DFT results

1. Mg3ZnO4 (space group Cm): DFT (PBEsol) hole mass (harmonic mean over directions) 2.153 m_e
2. GeSi₂N₄ (space group Pm): GFN1-xTB (tight binding) hole mass (harmonic mean over directions) 1.985 m_e
3. perovskite SrTaNO₂ (space group I4/mcm), +4.5% biaxial strain in the (100) plane: DFT (PBEsol) hole mass (harmonic mean over directions) 0.392 m_e, energy relative to the unstrained cell 61.74 meV/atom, mean in-plane stress, positive in tension 16.00 GPa
4. Ruddlesden–Popper Ba₃Zr₂O₇: DFT (PBEsol) (remark: doubtful) hole mass (harmonic mean over directions) 1.433 m_e